Computed values

With PBEsol, we obtain for Li2BC2 (I4/mmm) (remark: doubtful: the cell is unstable against strain in DFT) an elastic constant C11 of 17.61 GPa, an elastic constant C12 of 121.8 GPa, an elastic constant C13 of 34.70 GPa, an elastic constant C33 of 244.9 GPa and an elastic constant C44 of 7.94 GPa.

Calculations on Cr1 Ga4 (Im-3m, No. 229) with LDA yield a density of states within about 0.4 eV of the Fermi level of 0.135 states/eV per atom.